DFT results

TaNbPt (space group P4/nmm) / HSE06 (remark: doubtful: it includes the strain energy of another functional's geometry) / ΔE<sub>f</sub>: -0.5 eV/atom
Ti-Ni-Pt compound TiNi<sub>4</sub>Pt<sub>5</sub> (space group P4/mmm) / mBEEF (remark: doubtful: it includes the strain energy of another functional's geometry) / ΔE<sub>f</sub>: -0.4 eV/atom